anatase titania in I4$_{1}$/amd, +0.75% shear strain between [001] and [110] | PBEsol | electron effective mass m* 0.56 mₑ [lab value: unstrained TiO2 (anatase, I41/amd): electron mass 1 m_e (smallest effective mass, slightly oxygen-deficient)]
ZrOs$_{2}$Sn in Fm$\bar{3}$m | PBEsol | lowest ω$_{opt}$(Γ) (< 0 if imaginary) 166.3 cm^-1
Mg$_{3}$LiCu$_{2}$ in P4/mmm | HSE06 | theoretical energy gap 0.0 eV
NiIrCu$_{6}$ in P4/mmm, +2% biaxial strain in the (001) plane | AM05 | DOS within ~0.2 eV of E$_{F}$ 0.666 states/eV per atom
YPd2 in Fd-3m | PBEsol | arithmetic mean of the Voigt and Reuss shear moduli 50.14 GPa | Young's modulus (Voigt–Reuss–Hill average) 134.2 GPa | C$_{11}$ 182.8 GPa | C$_{12}$ 115.8 GPa | C$_{44}$ 65.75 GPa | Poisson's ratio (Voigt–Reuss–Hill average) 0.338
Fe$_{9}$Al$_{2}$Ge in P$\bar{3}$m1 | MACE-MPA-0 (machine-learned potential) | arithmetic mean of the Voigt and Reuss shear moduli 54.99 GPa | Young's modulus (Voigt–Reuss–Hill average) 148.7 GPa | C$_{11}$ 293.6 GPa | C$_{12}$ 121.7 GPa | C$_{13}$ 87.26 GPa | C$_{33}$ 328.4 GPa
V$_{2}$CrRuN$_{4}$ in P3m1, -3.6% uniaxial strain along [1-100] | PBEsol | DOS within ~0.2 eV of E$_{F}$ 0.581 states/eV per atom | energy relative to the unstrained structure 18.72 meV per atom | uniaxial normal stress (compression negative) -19.69 GPa
SbOBr$_{2}$I in C2/m | rev-vdW-DF2 | average distance from the Sb site to its 2 nearest neighbors 1.981 Å
Pd$_{2}$Pt$_{6}$Si in Immm, -1.5% uniaxial strain along [010] | r2SCAN | DOS within ~0.2 eV of E$_{F}$ 0.975 states/eV per atom | energy relative to the unstrained structure 2.482 meV per atom | uniaxial normal stress (compression negative) -3.786 GPa
Rb2LiAsF6 in Fm-3m, -2.4% uniaxial strain along [001] | PET-OMat-S+D3(BJ) (machine-learned potential) | energy relative to the unstrained structure 0.840 meV per atom | uniaxial normal stress (compression negative) -0.776 GPa
SrMgSi in Pnma, +2% uniaxial strain along [100], other dimensions held | PBEsol | energy relative to the unstrained structure 2.947 meV per atom | uniaxial normal stress (compression negative) 1.920 GPa
CSi$_{7}$ in P$\bar{4}$m2 | PBEsol | DOS within ~0.2 eV of E$_{F}$ 0.060 states/eV per atom
C36H30Te6 in P-1 | r2SCAN (remark: doubtful: it includes the strain energy of another functional's geometry) | heat of formation 0.1 eV/atom
ordered KFeAl$_{0.5}$Ga$_{0.5}$H$_{6}$ in C2, -1.5% biaxial strain in the (001) plane | r2SCAN | maximum distance from Al to its first-shell neighbors 1.795 Å | strain along the (001) plane normal 1.002 %
Ni$_{6}$NAsBi$_{2}$ in Fm$\bar{3}$m | vdW-DF-C09 (remark: doubtful: it includes the strain energy of another functional's geometry) | heat of formation 0.1 eV/atom
GaB$_{2}$NAs$_{2}$ in P3m1 | SevenNet-0 (machine-learned potential) | arithmetic mean of the Voigt and Reuss shear moduli 41.03 GPa | Young's modulus (Voigt–Reuss–Hill average) 109.0 GPa | C$_{11}$ 176.7 GPa | C$_{12}$ 78.97 GPa | C$_{13}$ 68.43 GPa | C$_{33}$ 166.0 GPa